Crystal	Symmetry	System	Theory	Remark	Result
titanium monosilicide	Pnma	titanium atoms randomly occupying silicon lattice sites, 3.1 per 100 lattice sites, i.e. 6% of the Si sublattice, ferromagnetic initialization	DFT (PBEsol)	relaxed without spin	typical distance from Si to the nearest Si 2.39 Å; typical distance from Si to the nearest Ti 2.54 Å; typical distance from Ti to the nearest Ti 3.08 Å
dicobalt silicide	Pnma	anti-site disordering, chemical long-range order 0.74 (1 ordered, 0 random), spin-polarized from a ferromagnetic start	DFT (PBEsol)	-	typical distance from Si to the nearest Si 2.56 Å; typical distance from Si to the nearest Co 2.26 Å; typical distance from Co to the nearest Co 2.41 Å